[r2SCAN meta-GGA] K₂Mo₂O₇ [P1̄, #2]: theoretical Kane energy parameter of the lowest vertical band-to-band transition = 0.26 eV
[r2SCAN meta-GGA] K₂TeI₄ [P4/mmm, #123]: theoretical Kane energy parameter of the lowest vertical band-to-band transition = 0.00 eV